Simulation summary

With HSE06 on r2SCAN geometries, we obtain for an O atom (bonded to 1 In and 2 Ga; 2.76 Å from the defect) at an O vacancy holding one H (charge +1; as H on metal; the missing O was bonded to 1 In, 1 Ga and 2 Zn; nearest metals Ga at 1.9 Å, Zn at 2.3 Å, Zn at 2.4 Å, In at 2.5 Å and Zn at 3.2 Å) in InGaZnO<sub>4</sub> (amorphous) (remark: such values missed their lab check; a learned potential made the glass) a NQCC C_Q for ¹⁷O of 6.45 MHz.